Calculated properties

Crystal & System & Theory & Ti-Cl separation at the saddle point for the dissociating bond [angstrom] & Modulus of the imaginary harmonic frequency of the transition structure on a rigid slab [cm-1] & q$_{ads}$(TS), net Bader charge [e] & Zero-point energy correction to the forward activation energy [eV] \\
\hline
reaction Ti(N(CH3)2)2Cl2* → Ti(N(CH3)2)2Cl* + Cl* on Al-terminated Al3Ti(110) precovered with 17.1 Al per nm² & 1.4 nm² cell & rev-vdW-DF2 & 3.23 & 61 & -0.54 & -0.02 \\
reaction TiCpCl2* → TiCpCl* + Cl* on Si/Ti-terminated C54-TiSi2(131) (axes a < b < c) & - & rev-vdW-DF2 & 3.76 & 44 & -0.30 & -0.02 \\